Simulation summary

Within r2SCAN+U, orthorhombic potassium copper phosphate in Cmce is found to have a largest sphere-integrated spin magnetic moment of 0.69 μ_B, a mean spin-splitting energy over the uppermost 1 eV of the occupied bands of 0.035 eV, a splitting between spin-up and spin-down bands averaged over the bottom 1 eV of empty states of 0.026 eV and a ΔE (lowest non-altermagnetic order minus lowest altermagnetic order) of 0.0 meV per magnetic atom.